DFT results

Compound; Symmetry; System; Functional; Remark; Result
Si2CGe; P-4m2; at 2.5 GPa; r²SCAN; -; "unit-cell parameter a 3.428 Å; cell length c 5.030 Å; calculated density 3.955 g/cc; average nearest-neighbor distance 2.060 Å; shortest Si–X distance (X in the first shell) 1.984 Å; largest Si–ligand distance in the first coordination shell 1.984 Å"
Al2Li2SeTe3; P3m1; -; optB86b-vdW; -; electronic DOS in a window of about ±0.2 eV centered on the Fermi energy 0.959 states/eV per atom
Cr2Tl; I4/mmm; -; r²SCAN; -; formation energy 0.79 eV atom⁻¹
SSeSnSr; Pmm2; -; r²SCAN; -; conduction-band effective mass 0.31 m_0
Co2NbRu; P4/mmm; -; r²SCAN; -; softest optical mode frequency at q = 0 (negative if unstable) 166.0 1/cm
ZrNi2P2; P-3m1; -; PET-OMAD-S (machine-learned potential); without LO-TO splitting; highest-frequency Γ mode without LO–TO splitting 393 1/cm
B2F8V; C2/m; -; r²SCAN; doubtful: it includes the strain energy of another functional's geometry; formation energy -3.01 eV atom⁻¹
Hg6S5Se; Pmm2; -; DFT-LDA; -; calculated bandgap energy 0.00 eV
IrPt; R-3m; -; TM; -; calculated bandgap energy 0.00 eV
Ge3PbSi3Sn; Pm; -1.6% (001) biaxial strain; PBEsol0; -; "E_strain 8.682 meV per atom; average in-plane stress (σ_xx + σ_yy)/2 (tensile > 0) -3.631 GPa"
Ba5N2S2; C2/m; -; SevenNet-0+D3(BJ) (machine-learned potential); -; formation energy -1.21 eV atom⁻¹
La2PtCuGe2; P-6m2; -; SOGGA; -; electronic DOS in a window of about ±0.2 eV centered on the Fermi energy 0.689 states/eV per atom
Cd2MgO3SZn; Pm; -; r²SCAN; -; calculated bandgap energy 0.93 eV
MgNb2Sc; P4/mmm; -; r²SCAN; doubtful: the average over energy may be far from the value at the Fermi level itself, and can even change the other way; electronic DOS in a window of about ±0.2 eV centered on the Fermi energy 1.061 states/eV per atom
Mo3S6Te2Zr; P3m1; -; BEEF-vdW; -; "electronic DOS in a window of about ±0.4 eV centered on the Fermi energy 0.241 states/eV per atom; largest on-site spin moment 0.039 μB"
As3BiSb5Se3; Cm; -; GGA-PBEsol; doubtful: the cells may differ in a second way, such as a distortion that only some of them made, so their differences needn't come from the stated change; "electronic DOS in a window of about ±0.4 eV centered on the Fermi energy 0.482 states/eV per atom; maximum phonon frequency at Γ (simulation cell) 157.5 1/cm"
CuMgNiZn; F-43m; at a pressure of 10 GPa; HSE; -; "electronic DOS in a window of about ±0.2 eV centered on the Fermi energy 0.299 states/eV per atom; mean Fermi speed 10.78 10⁵ m/s"
Ag3Cl4Cu; I-42m; +2.4% (100) biaxial strain; GFN1-xTB (tight binding); without LO-TO splitting; highest-frequency Γ mode without LO–TO splitting 245 1/cm
Be4OS3; P-43m; -; r2SCAN0+SOC; -; calculated minimum direct band gap 4.499 eV
AlInSe2Te; Cm; (001) biaxial strain, ε_∥ = +1.6%, ε_⊥ = 0; HSE06+D3(BJ); doubtful: the gap is so narrow that the bands may be crossed or inverted; calculated bandgap energy 0.09 eV
CuF6LiSr; P312; uniaxially strained by +2.25% along [1-100], zero transverse strain; r²SCAN; -; "largest on-site spin moment 1.236 μB; E_strain 1.938 meV per atom; uniaxial stress σ (positive in tension) 2.071 GPa"
CoIr3Nb2; R-3m; -; r²SCAN; doubtful; formation energy -0.30 eV atom⁻¹
Al3InS2Se4; P1; -; DFT-LDA; -; conduction-band effective mass 0.20 m_0
Ge2Pd3Pt3Si; P-6; -; r²SCAN; -; average volume per atom 15.1 Å3/atom